{"formula": "non-crystalline InGaZnO4 formed by cooling at 270 kelvin per picosecond", "case": "O atom (bonded to 1 In, 1 Ga and 2 Zn; 3.13 Å from the defect) at an O vacancy (charge +2; the missing O was bonded to 3 In and 1 Zn; nearest metals In at 1.8 Å, Zn at 2.2 Å, In at 2.4 Å, In at 2.6 Å and Zn at 3.3 Å)", "xc": "r2SCAN", "remark": "not checked against measurements; a learned potential made the glass; includes a lasting rearrangement of the glass; without the cell's charged background, about 0.2 eV higher per unit of positive charge; with the core hole its sign may differ", "initial-state contribution to the O 1s binding energy shift from the average over O atoms in the defect-free film [eV]": 0.19, "O 1s BE shift (initial state only, same atom, defective minus pristine) [eV]": 0.15}